LDA predicts that an ultrathin sheet of HfSn3S8 (strained -1% along both in-plane axes) has an electron affinity of 5.93 eV.
PBE+D3 predicts that an ultrathin sheet of Cd2PCl (remark: doubtful) has an electron affinity of 4.37 eV.
PBE+D3(BJ) gives an ultrathin sheet of ordered In0.5Ga0.5S (uniaxial strain of -1.5% in the sheet plane, transverse to the shortest primitive vector) (remark: doubtful) an electron affinity of 4.09 eV.
GGA-PBEsol predicts that an ultrathin sheet of NiV2O6 (nickel metavanadate) has an electron affinity of 5.35 eV.